Calculated properties

## (NH4)2(N2H6)(SO4)2 (P-1, No. 2)
r²SCAN+rVV10 results
splitting of the top two valence bands: 0.00 eV

## Y2SeS2 (Immm, No. 71)
r²SCAN+rVV10 results
splitting of the top two valence bands: 0.10 eV

## C12H12BrIO2 (P-1)
r²SCAN+rVV10 results
splitting of the top two valence bands: 0.00 eV

## BeInPO4 (Pna2_1, No. 33)
r²SCAN results
splitting of the top two valence bands: 0.05 eV

## LiSb(BO3)2 (P2_1/c, No. 14)
r²SCAN results
splitting of the top two valence bands: 0.00 eV

## CBrF3 (P2_1/c, No. 14)
r²SCAN+rVV10 results
splitting of the top two valence bands: 0.00 eV

## Ba3SrRe2N6 (P-3m1, No. 164)
r²SCAN results
splitting of the top two valence bands: 0.34 eV

## Ba2CaAs2 (P2_1/c, No. 14)
r²SCAN+rVV10 results
splitting of the top two valence bands: 0.00 eV